Within optB88-vdW, rhombohedral Al2PBi (space group R-3m, No. 166) is found to have a density of states at the Fermi energy of 0.411 states/eV per atom and a mean Fermi speed of 9.703 10⁵ m/s.
trigonal NbHf2C3 (space group P-3m1, No. 164) (constrained to the Ta2NbC3 lattice) was studied in PW91, where its density of states at the Fermi energy equals 0.254 states/eV per atom.
Within PBEsol, tetragonal Ti2CN (space group P4/mmm, No. 123) (+1% (001) biaxial strain) is found to have a density of states at the Fermi energy of 0.322 states/eV per atom, a mean Fermi speed of 5.967 10⁵ m/s, a strain energy of 3.934 meV atom⁻¹ and an average in-plane normal stress (+ tensile, − compressive) of 6.444 GPa.
Within r2SCAN, tetragonal TaGeSi (space group I4mm, No. 107) is found to have a density of states at the Fermi energy of 0.255 states/eV per atom and a mean Fermi speed of 8.523 10⁵ m/s.
Within PBEsol, TiTa (space group R-3m) is found to have a density of states at the Fermi energy of 1.486 states/eV per atom, a mean Fermi speed of 4.334 10⁵ m/s and an energy relative to the P3m1 phase of -8.61 meV atom⁻¹.
Within PBE, trigonal RuHfN2 (space group P-3m1, No. 164) is found to have a density of states at the Fermi energy of 0.719 states/eV per atom and a mean Fermi speed of 2.047 10⁵ m/s.
Within PBEsol, monoclinic Ti2MgS2Se2 (space group C2/m, No. 12) is found to have a density of states at the Fermi energy of 0.618 states/eV per atom.
Within PBE, cubic TlAgZrMg (space group F-43m, No. 216) is found to have a density of states at the Fermi energy of 0.429 states/eV per atom, a mean Fermi speed of 4.118 10⁵ m/s, a Voigt–Reuss–Hill shear modulus of 28.56 GPa, a Hill-averaged Young's modulus of 76.30 GPa, a c11 of 101.0 GPa and a c12 of 65.83 GPa.
WMn (space group Cmmm) was studied in PBE, where its density of states at the Fermi energy equals 0.821 states/eV per atom, its mean Fermi speed equals 4.563 10⁵ m/s, its spin polarization near EF equals 38.67 % and its largest local spin magnetic moment μ_spin equals 1.571 μ_B.
trigonal CSi3 (space group P3m1, No. 156) was studied in BLYP, where its density of states at the Fermi energy equals 0.115 states/eV per atom.
Within PBE, cubic TiCdPr2O6 (space group Fm-3m, No. 225) is found to have a density of states at the Fermi energy of 2.402 states/eV per atom, a spin polarization near EF of 99.49 % and a largest local spin magnetic moment μ_spin of 2.019 μ_B.
hexagonal GaPd2 (space group P-62m, No. 189) was studied in PBEsol, where its density of states at the Fermi energy equals 0.382 states/eV per atom.